Calculated properties

Formula & System & Functional & Remark & T$_{min}$ of the ALD window (scan range 50–400 °C) [°C] \\
\hline
Rh(C$_2$H$_4$)$_2$(acac)/purge/O$_2$/purge cycle for thermal ALD of Rh on Rh(100) & doses: 10 Pa for 2 s then 100 Pa for 10 s, with 5 s purges, acac: acetylacetonate & a mean-field microkinetic model on optB88-vdW//rev-vdW-DF2 (worse than guessing on published processes) & this model missed its lab check; the model has no sink for the precursor's carbon, so any that stays limits growth; saturation is unsure, as dense layers rebuild the surface & 100 \\
thermal ALD of Mo on Mo(321) from Mo(C6H6)2, then O3 & doses: 10 Pa for 2 s then 100 Pa for 10 s, with 5 s purges & a mean-field microkinetic model on RPBE//rev-vdW-DF2 (worse than guessing on published processes) & this model missed its lab check; the growth of metal is probably false, as such processes give oxides; every site acts as a step edge in the model; the precursor already loosens a ligand as it lands; the model has no sink for the precursor's carbon, so any that stays limits growth; saturation is unsure, as dense layers rebuild the surface; near this end, the outcome rests on a by-product's vapour pressure, which is very unsure; near this end, the lack of growth may be false, as a ligand can't leave in the model & 300 \\
three-step thermal ALD of Ru on Ru(10-15) with the pulse sequence Ru(acac)2(CO)$_2$–O$_3$–H$_2$ & doses: 10 Pa for 2 s then 100 Pa for 10 s then 100 Pa for 10 s, with 5 s purges, acac: acetylacetonate & a mean-field microkinetic model on rev-vdW-DF2 (worse than guessing on published processes) & this model missed its lab check; every site acts as a step edge in the model; the model has no sink for the precursor's carbon, so any that stays limits growth; the precursor may go on decomposing, so the real window may end far lower; the film may be impure & 175 \\
thermal ALD, Cu(hfac)(vtms) → HCOOH, Cu on Cu(111) & doses: 10 Pa for 2 s then 100 Pa for 10 s, with 5 s purges, hfac: hexafluoroacetylacetonate, vtms: vinyltrimethylsilane, SiC5H12 & a mean-field microkinetic model on optB88-vdW//rev-vdW-DF2 (worse than guessing on published processes) & this model missed its lab check; a ligand's loss in the gas isn't simulated, so a lack of growth or a window may be false; the model has no sink for the precursor's carbon, so any that stays limits growth; the window has gaps & 50 \\